Computed values

When Al4Ir3Pt [No. 229] is calculated with OFR2, the formation energy per atom is -0.9 eV atom⁻¹.
We ran DFT-r2SCAN on MnNi2Mg3 [P4/mmm] (remark: not the ground state) and found that its formation energy per atom is 0.0 eV atom⁻¹.
When AlGa2As2P [No. 156] is calculated with DFT-r2SCAN, the formation energy per atom is -0.5 eV atom⁻¹.
We ran SCAN on Pd2RuMg3Si3 [No. 189] (remark: doubtful: it includes the strain energy of another functional's geometry) and found that its formation energy per atom is -0.5 eV atom⁻¹.
We ran DFT (LDA) on Ti2VS2Se4 [No. 156] (remark: doubtful: it includes the strain energy of another functional's geometry) and found that its formation energy per atom is -1.0 eV atom⁻¹.
When TiIr2 [Fd-3m] is calculated with RPA@r2SCAN, the formation energy per atom is -0.4 eV atom⁻¹.
When CuGeSiP3 [No. 8] is calculated with DFT-HSE06 (remark: doubtful: it includes the strain energy of another functional's geometry), the formation energy per atom is -0.1 eV atom⁻¹.
We ran vdW-DF3-opt2 on TcLi2F6 [No. 164] (remark: doubtful: it includes the strain energy of another functional's geometry) and found that its formation energy per atom is -2.4 eV atom⁻¹.
We ran SevenNet-0 (machine-learned potential) on AlAgNiHf [No. 216] and found that its formation energy per atom is -0.2 eV atom⁻¹.
When GaNa2H5 [No. 123] is calculated with PET-OMAD-S (machine-learned potential), the formation energy per atom is 0.0 eV atom⁻¹.
We ran DFT-PBEsol on SnZnAg2Se3Te [No. 8] and found that its formation energy per atom is -0.3 eV atom⁻¹.
We ran MACE-MPA-0 (machine-learned potential) on SrIr2In9 [P6/mmm] and found that its formation energy per atom is -0.2 eV atom⁻¹.
We ran DFT (LDA) on CdAg2GeSeTe3 [No. 39] (ordered Cm structure with 42% unlike-atom pairs) (remark: doubtful: it includes the strain energy of another functional's geometry) and found that its formation energy per atom is 0.0 eV atom⁻¹.
We ran DFT-r2SCAN on MgTlSbBr6 [No. 163] and found that its formation energy per atom is -1.2 eV atom⁻¹.
We ran DFT-PBEsol on ScIn2S4 [Imma] and found that its formation energy per atom is -1.0 eV atom⁻¹.
When ScLiK2Br6 [No. 87] is calculated with DFT-r2SCAN, the formation energy per atom is -2.1 eV atom⁻¹.
When LiCu2Au [No. 119] is calculated with WC, the formation energy per atom is -0.2 eV atom⁻¹.
When Ba5SnS6 [C2/m] is calculated with DFT-r2SCAN, the formation energy per atom is -2.1 eV atom⁻¹.
When CFN [No. 44] is calculated with RPA@r2SCAN, the formation energy per atom is 0.0 eV atom⁻¹.
When SnHg2STeSe [No. 63] is calculated with DFT-PBEsol, the formation energy per atom is -0.2 eV atom⁻¹.
When GaMnCu2Se4 [No. 121] is calculated with DFT-PBEsol, the formation energy per atom is -0.3 eV atom⁻¹.
When In2AuIrMg4 [No. 187] is calculated with MACE-MPA-0 (machine-learned potential), the formation energy per atom is -0.3 eV atom⁻¹.
When Tl2Co [No. 70] is calculated with BEEF-vdW (remark: doubtful: it includes the strain energy of another functional's geometry), the formation energy per atom is 0.4 eV atom⁻¹.
We ran DFT-PBEsol on GeAs2S2Te2 [Pmm2] and found that its formation energy per atom is 0.0 eV atom⁻¹.
When Ga6Hf10N [No. 162] is calculated with MS-B86bl (remark: doubtful: it includes the strain energy of another functional's geometry), the formation energy per atom is -0.7 eV atom⁻¹.
We ran SCAN+rVV10 on Fe3Au2 [P4/mmm] (remark: doubtful: it includes the strain energy of another functional's geometry) and found that its formation energy per atom is 0.0 eV atom⁻¹.
When reidite (ZrSiO4) [No. 88] is calculated with DFT-PBEsol, the formation energy per atom is -3.2 eV atom⁻¹. Experimentally, ZrSiO4 (phase not stated) has a formation enthalpy of -2022.1 kJ/mol (298 K).
When CaLa2GeO6 [R-3] is calculated with DFT-PBEsol, the formation energy per atom is -3.0 eV atom⁻¹.
When Cu2BeGeO4 [No. 82] is calculated with DFT-r2SCAN, the formation energy per atom is -1.5 eV atom⁻¹.
We ran DFT-PBEsol on InSc4YN6 [No. 10] and found that its formation energy per atom is -1.6 eV atom⁻¹.
We ran DFT-PBEsol on Ga3AlPAs2Sb [No. 1] and found that its formation energy per atom is -0.3 eV atom⁻¹.
When GaIn5P3As3 [No. 8] is calculated with DFT-r2SCAN, the formation energy per atom is -0.4 eV atom⁻¹.